Calculated properties

## HfIr5In4 in P4/mmm
PBEsol results
volume per atom: 16.7 Å3/atom

## SrPd$_2$CdAl intermetallic in I$\bar{4}$m2, lattice parameters set to SrPd$_2$GaAl values
HSE06 results
compression modulus: 95 GPa

## Mo$_2$Ru intermetallic in I4/mmm
RPA@r2SCAN results
ΔH$_f$: 0.22 eV atom⁻¹

## In7P3AsSb3 in Imm2
PET-OMAD-S (machine-learned potential) results
ΔH$_f$: 0.02 eV atom⁻¹